With LC-ωPBE-D3(BJ)/SMD//B3LYP-D4, we obtain for the H3PO4-assisted Si-N hydrolysis step in aqueous etching of SiBN (modeled by the Si(NH2)3-NHBH2 cluster) (3 further explicit waters, etchant at 1 mol/L, associative path) (remark: this method missed its lab check) a Gibbs energy of TS4 with respect to the separated reactants at 25 °C, step with Si-O bond formation and H transfer of -21.6 kJ mol⁻¹, a ΔG for forming the fourth intermediate, an adduct, from the isolated reactants at 25 °C of -97.0 kJ mol⁻¹, a ΔG‡ of TS5 measured from the separated reactants (H-transfer step, 25 °C) of -34.7 kJ mol⁻¹, a ΔG(INT5, adduct) at 25 °C relative to separated reactants of -34.3 kJ mol⁻¹, a TS6 Gibbs energy vs. free reactants (Si-N bond rupture, 25 °C) of -19.7 kJ mol⁻¹ and a Gibbs free energy of the product complex relative to the separated reactants at 25 °C of -136.0 kJ mol⁻¹.